crystal; symmetry; method; remark; E_form [eV atom⁻¹]; lab value
tetragonal Ca₃AsBrCl₂; P4/mmm, no. 123; rVV10; -; -2.11; -
trigonal Ca₂IrZn₆; P3̄m1, no. 164; SevenNet-l3i5 (machine-learned potential); -; -0.32; -
TaNi2B4; Immm; SCAN+rVV10; doubtful: it includes the strain energy of another functional's geometry; -0.42; -
rhombohedral GeBi₂SeTe₃; R3m, no. 160; HSE; doubtful: it includes the strain energy of another functional's geometry; -0.20; -
NaAlI4; I-4; GGA-PBEsol; -; -1.06; -
rhombohedral Y₂Sc₃N₅; R3m, no. 160; r²SCAN; -; -1.75; -
triclinic Si₇Ge₅P₁₆; P1, no. 1; GGA-PBEsol; -; 0.05; -
monoclinic Y₆P₃Te₂S; C2/m, no. 12; optB88-vdW; -; -1.81; -
tetragonal TiPtNiZn; I4̄m2, no. 119; SevenNet-0 (machine-learned potential); doubtful: it relaxed to a cell whose proportions differ from the given one's by over 8%; -0.64; -
orthorhombic Na₄AuBr₃; Cmmm, no. 65; GGA-PBEsol; -; -1.23; -
monoclinic Hf₅ZrGa₃N₃; Cm, no. 8; r²SCAN; -; -1.20; -
hexagonal gallium arsenide (GaAs); P6₃/mmc, no. 194; r²SCAN; -; 0.00; GaAs (F-43m): formation enthalpy -17 kcal/mol (298 K)
tetragonal cupric oxide (CuO); P4₂/mmc, no. 131; BLYP; -; -0.67; CuO (tenorite, C2/c): formation enthalpy -156.1 kJ/mol (298.15 K)
tetragonal HfTiNbN₃; I4mm, no. 107; MACE-MPA-0 (machine-learned potential); -; -1.52; -
rhombohedral In₄NPAs₂; R3m, no. 160; r²SCAN; -; -0.14; -
orthorhombic MgCdTe₂; Pmc2₁, no. 26; r²SCAN; -; -0.81; -
trigonal BaSrPd₂Ga₂; P3̄m1, no. 164; r²SCAN; -; -0.66; -
cubic YCd₅; F4̄3m, no. 216; HSE; -; -0.12; -
monoclinic Pb₂ZnSn₃S₆; C2/m, no. 12; optB88-vdW; -; -0.64; -
Y4Te5Se3; Fmm2; HSE; -; -1.47; -
cubic MgLaYAl; F4̄3m, no. 216; MS1; -; -0.30; -
Ag2Cu3Al2; C2/m; MACE-MPA-0 (machine-learned potential); -; -0.11; -
triclinic Al₂SeSI₂; P1̄, no. 2; optB88-vdW; doubtful: it includes the strain energy of another functional's geometry; -1.09; -
hexagonal SrAg₅; P6/mmm, no. 191; r²SCAN; -; -0.18; -